First-principles data

r²SCAN-L predicts that ordered Sr0.75Ca0.25ZrN2 (C2/m) (remark: doubtful: it includes the strain energy of another functional's geometry) has a ΔE_mix vs. Imma CaZrN2 and Imma SrZrN2 of 35.90 meV/atom. PBEsol gives ordered Sr0.25Ca0.75ZrN2 (C2/m) (remark: doubtful: the cell and its end members may not have kept one structure) a ΔE_mix vs. Imma CaZrN2 and Imma SrZrN2 of 28.68 meV/atom. HSE03+SOC gives ordered Sr0.5Ca0.5ZrN2 (Imma) (remark: doubtful: the cell and its end members may not have kept one structure) a ΔE_mix vs. Imma CaZrN2 and Imma SrZrN2 of 64.85 meV/atom.